MgAl2O4 spinel (space group Fd-3m), Ru in an interstitial position (Ru_{i})
functional: r2SCAN meta-GGA
Q_Bader(Ru), q = +5: 2.16 e
Q_Bader(Ru), q = +3: 1.43 e
Q_Bader(Ru), q = +2: 0.94 e
Q_Bader(Ru), q = +1: 0.47 e
Q_Bader(Ru), q = -1: -0.92 e
Q_Bader(Ru), q = -2: -1.54 e

WO3 (space group P21/c), interstitial Ru
functional: r2SCAN meta-GGA
Q_Bader(Ru), q = +6: 2.25 e
Q_Bader(Ru), q = +5: 2.12 e
Q_Bader(Ru), q = +4: 1.89 e
Q_Bader(Ru), q = +3: 1.61 e
Q_Bader(Ru), q = +2: 1.32 e

Al7BN8 (space group Cm), Ru on the Al site (RuAl), an ordered alloy, on the 4b site with 4 N neighbours at a mean 1.90 Å
functional: r2SCAN meta-GGA
remark: this charge state isn't settled
Q_Bader(Ru), q = -2: 0.13 e
Q_Bader(Ru), q = -3: -0.32 e

Al4Sb3As (space group P-43m), Ru on Al's site, an ordered alloy
functional: r²SCAN+rVV10
remark: this charge state isn't settled
Q_Bader(Ru), q = -1: -0.21 e

zircon (ZrSiO4), Ru on the Si site (RuSi)
functional: r2SCAN meta-GGA
remark: this charge state isn't settled
Q_Bader(Ru), q = +1: 1.94 e
Q_Bader(Ru), q = 0: 1.71 e
Q_Bader(Ru), q = -1: 1.45 e